* YScSe2 (space group R-3m), Cl substituting for Se, 1 in 14: r²SCAN+D3(BJ)-ATM density of states within about 0.4 eV of the Fermi level 0.548 states/eV per atom
* 1T-titanium(IV) selenide: OFR2 density of states within about 0.4 eV of the Fermi level 0.304 states/eV per atom
* dihafnium sulfide (space group P63/mmc), Ir_Hf center, sublattice concentration 1/16: hybrid DFT (HSE06) density of states within about 0.4 eV of the Fermi level 0.308 states/eV per atom
* BaCaIrGa (space group R3m), neutral Ga_Ir center, 28 atoms per supercell: SCAN+rVV10 density of states within about 0.4 eV of the Fermi level 0.749 states/eV per atom
* Ti2Co4Al3 (space group P-3m1), Si substituting for Al (14-fold site), 1 in 12: HSE12 density of states within about 0.4 eV of the Fermi level 0.211 states/eV per atom, spin polarisation near the Fermi level 54.16 %, net spin moment of the cell 21.05 μB, largest spin moment on one atom 1.794 μB
* CaVB4 (space group P6/mmm), Mn substituting for V, 1 in 4: TPSS (remark: doubtful: the average over energy may be far from the value at the Fermi level itself, and can even change the other way) density of states within about 0.4 eV of the Fermi level 0.362 states/eV per atom
* Ga5AlSn (space group P4/mmm): DFT-LDA density of states within about 0.4 eV of the Fermi level 0.402 states/eV per atom
* Au2Ag2SnBi (space group I4mm): SG4 density of states within about 0.4 eV of the Fermi level 0.342 states/eV per atom
* MgCoGe (space group P4/nmm), Ir_Co center, sublattice concentration 1/8: DFT (r2SCAN) density of states within about 0.4 eV of the Fermi level 0.500 states/eV per atom
* Pt6AuIn (space group P4/mmm), neutral Pt_In center, 32 atoms per supercell: DFT (r2SCAN) density of states within about 0.4 eV of the Fermi level 0.896 states/eV per atom
* Ta3WO6 (space group R3): DFT (r2SCAN) (remark: doubtful: the cells may differ in a second way, such as a distortion that only some of them made, so their differences needn't come from the stated change) density of states within about 0.4 eV of the Fermi level 0.518 states/eV per atom
* Rh3PtGa2 (space group P2/m), neutral Ga_Pt center, 24 atoms per supercell: optB86b-vdW density of states within about 0.4 eV of the Fermi level 0.656 states/eV per atom